{"formula": "pristine AlN(10-10)", "case": "surface N atom (bonded to 3 Al, and to Zr of the adsorbate; 0.1 Å above the adsorbate-free surface's top heavy atom) beside reacted ZrCp(NMe2)3 (split into C9H17N2Zr (on Al and N) and C2H6N (on Al)), coverage 0.59 per nm²", "xc": "r²SCAN+rVV10", "remark": "other products may be lower", "shortest bond length N-Al [Å]": 1.83, "longest bond length N-Al [Å]": 1.95, "bond length N-Zr (to the adsorbate) [Å]": 2.28}